chlorinated monoclinic HfO$_{2}$($\bar{1}$11) bearing 2.3 terminal Cl nm⁻² and 6.9 bridging Cl nm⁻², etch step *HfCl3 + HCl(g) → *HfCl3-Cl + H (on 1 O) (HCl splitting its H-Cl bond), 1.31 nm² surface cell | r2SCAN+rVV10 (remark: includes the strain of a crowded layer) | r(Hf-Cl) at the TS, bond formed 2.86 Å | r(Cl-H) at the TS, bond broken 1.64 Å | lower bound on the imaginary-mode wavenumber of the transition state 747 1/cm